Simulation summary

cubic Fe2LiSi [#225]
functional: MACE-MPA-0 (machine-learned potential)
remark: without LO-TO splitting
highest-frequency Γ mode without LO–TO splitting: 403 cm^-1

monoclinic Ti2TaZrSi4 [#6]
functional: DFT (PBEsol)
room-temperature resistivity: 32.2 μΩ·cm

orthorhombic Pt3Ni [#47]
functional: DFT (PBEsol)
net magnetization: 0.29 μB per atom

tetragonal AlRh4Mg3 [#123]
functional: DFT (PBEsol)
room-temperature resistivity: 5.5 μΩ·cm

InGa2P2As [I-4m2]
functional: DFT-LDA
E_f: -0.30 eV atom⁻¹

orthorhombic MoZrSe4 [#59]
functional: GFN1-xTB (tight binding)
remark: doubtful: it relaxed to a cell whose proportions differ from the given one's by over 8%
volume: 21.9 Å³/atom

stannite HgCu2GeTe4
functional: DFT (PBEsol)
compression modulus: 54 GPa

trigonal Ag2SrSe2 [#164]
functional: AK13
theoretical E_g^dir: 1.955 eV